Calculated properties

* cubic In7GeIrO8 [F-43m]: r2SCAN+rVV10 net magnetic moment 0.0 μB/atom
* orthorhombic InAuTe2 [Ibam]: r2SCAN+rVV10 net magnetic moment 0.0 μB/atom
* rhombohedral GaCrB2O6 [R-3]: r2SCAN+U net magnetic moment 0.3 μB/atom
* tetragonal GaCuI4 [P-42c]: r2SCAN+rVV10 net magnetic moment 0.0 μB/atom